We ran r²SCAN on Cs₄Na₃CeF₁₂ (Im3̄m) and found that its cesium 5p occupation number per atom is 5.9, its E_F-referenced center of mass of the occupied Cs 5p partial DOS is -5.27 eV, its cerium 5d occupation number per atom is 1.3, its E_F-referenced center of mass of the occupied Ce 5d partial DOS is -4.03 eV, its cerium 4f occupation number per atom is 0.8 and its E_F-referenced center of mass of the occupied Ce 4f partial DOS is -2.82 eV. When La₅Mg (R32) is calculated with r²SCAN, the lanthanum 5d occupation number per atom is 2.4, the E_F-referenced center of mass of the occupied La 5d partial DOS is -0.93 eV, the lanthanum 4f occupation number per atom is 0.1 and the E_F-referenced center of mass of the occupied La 4f partial DOS is -0.61 eV. We ran r²SCAN on CaTi₂O₂(PO₄)₂ (Fdd2) and found that its titanium 3d occupation number per atom is 1.9, its barycentre of the filled part of the Ti 3d band referenced to the valence band edge E_v is -3.01 eV, its phosphorus 3p occupation number per atom is 1.0, its barycentre of the filled part of the P 3p band referenced to the valence band edge E_v is -5.61 eV, its oxygen 2p occupation number per atom is 5.0 and its barycentre of the filled part of the O 2p band referenced to the valence band edge E_v is -2.94 eV. We ran r2SCAN+rVV10 on Ba₂SeS (Pmmn) and found that its barium 5p occupation number per atom is 6.0, its barycentre of the filled part of the Ba 5p band referenced to the valence band edge E_v is -11.78 eV, its selenium 4p occupation number per atom is 5.5, its barycentre of the filled part of the Se 4p band referenced to the valence band edge E_v is -0.74 eV, its sulfur 3p occupation number per atom is 5.5 and its barycentre of the filled part of the S 3p band referenced to the valence band edge E_v is -0.94 eV. We ran r²SCAN on Sc3Zr3NiTe2 (P-62m) and found that its scandium 3d occupation number per atom is 1.9, its E_F-referenced center of mass of the occupied Sc 3d partial DOS is -1.38 eV, its zirconium 4d occupation number per atom is 3.4, its E_F-referenced center of mass of the occupied Zr 4d partial DOS is -1.77 eV, its nickel 3d occupation number per atom is 8.8 and its E_F-referenced center of mass of the occupied Ni 3d partial DOS is -2.18 eV. We ran r2SCAN+rVV10 on Cs₂PdBr₂F₄ (I4/mmm) and found that its fluorine 2p occupation number per atom is 5.6 and its barycentre of the filled part of the F 2p band referenced to the valence band edge E_v is -2.98 eV. When ψ-Au₃In₂ is calculated with r²SCAN, the gold 5d occupation number per atom is 9.6, the E_F-referenced center of mass of the occupied Au 5d partial DOS is -4.83 eV, the indium 5s occupation number per atom is 1.3, the E_F-referenced center of mass of the occupied In 5s partial DOS is -5.83 eV, the indium 5p occupation number per atom is 2.2 and the E_F-referenced center of mass of the occupied In 5p partial DOS is -3.78 eV. When NdFe4Sb12 (Im-3) is calculated with r²SCAN, the neodymium 5d occupation number per atom is 2.3, the E_F-referenced center of mass of the occupied Nd 5d partial DOS is -3.14 eV, the iron 3d occupation number per atom is 7.1, the E_F-referenced center of mass of the occupied Fe 3d partial DOS is -1.76 eV, the antimony 5s occupation number per atom is 1.7 and the E_F-referenced center of mass of the occupied Sb 5s partial DOS is -9.44 eV.